DFT results

At the TM level, NbWAu8 (P4/m) shows a volume of 16.9 Å³ per atom.
According to r²SCAN, MgAuB4 (P6/mmm) has a volume of 9.9 Å³ per atom.